transition-state theory on rev-vdW-DF2//r2SCAN+rVV10 run on methylated amorphous SiO2 (a model of SiOCH), with 2.8 Si-CH3 and 1.4 OH per nm², carrying the product of O-H* + Mo(PhEt)2 → O-Mo(PhEt)(PhEt·H)*, reaction Mo(PhEt)(PhEt·H)* + H2 → MoH(PhEt)* + PhEt·H2, 1.45 nm² cell, gas at 10 Pa (remark: not checked against measurements; a lower path may exist; one patch of a glass that a learned potential made; the precursor's own reaction is doubtful; the slab may have a lower form) finished: Arrhenius activation energy of the reaction from the adsorbed state (250 °C) = 0.88 eV, log10 of the rate constant of the reaction from the adsorbed state in s⁻¹ (250 °C) = 1.8, log10 of the reverse rate constant in s⁻¹ (250 °C) = 11.3, log10 of the reaction probability per collision (250 °C) = -11.3
transition-state theory on r2SCAN+rVV10 run on bare (110) face of tungsten, reaction HfCl4 → HfCl3* + Cl* at a full inhibitor layer of imidazole (bound by imidazole → C3H3N2* + ½ H2; 6.1 per nm²), less one molecule per cell,, cell footprint 1.48 nm², gas pressure set to 10 Pa (remark: not checked against measurements; an unconfirmed saddle; the inhibitors move aside, over an unknown barrier; with estimated vibrations) finished: Arrhenius activation energy of the reaction from the adsorbed state (250 °C) = 0.21 eV, log10 of the prefactor of the reaction from the adsorbed state in s⁻¹ (250 °C) = 13.1, log10 of the rate constant of the reaction from the adsorbed state in s⁻¹ (250 °C) = 11.1, log10 of the reverse rate constant in s⁻¹ (250 °C) = 9.5, log10 of the forward rate per site in s⁻¹, ignoring the reverse reaction (250 °C) = 4.1